DFT results

[HSE06 on r2SCAN geometries] low-density a-InGaZnO4 (ρ = 5.24 g/cm³), O atom (bonded to 1 In, 1 Ga and 1 Zn; to 1 In, 1 Ga and 2 Zn without the defect; 3.37 Å from the defect) at interstitial H (charge -1; as a hydroxyl; nearest metals Ga at 2.5 Å, In at 2.6 Å, In at 2.9 Å, Ga at 2.9 Å and In at 3.0 Å) (remark: such values missed their lab check; a learned potential made the glass; metals trap two of the electrons, and in HSE06 such forms are almost never as stable as charge +1; includes a lasting rearrangement of the glass): quadrupole coupling C_Q of ¹⁷O = 4.22 MHz